According to ωB97M-V/SMD//B3LYP-D4 with no outer waters, the aqueous [Fe(C<sub>4</sub>H<sub>5</sub>NO<sub>4</sub>)(H<sub>2</sub>O)<sub>3</sub>]⁺ ion (distorted octahedral, sextet, ligand bound by 1 amine N and 2 carboxyl O; ligand, in any protonation state: iminodiacetate) has an intrinsic atomic orbital (IAO) charge of the Fe atom of 1.90 e, an intrinsic atomic orbital charge on the iminodiacetate ligand of -1.29 e, an average intrinsic atomic orbital (IAO) charge per coordinated water molecule of 0.13 e, a q<sub>IAO</sub>(most positive H) of 0.451 e and an atomic spin population of iron of 4.30.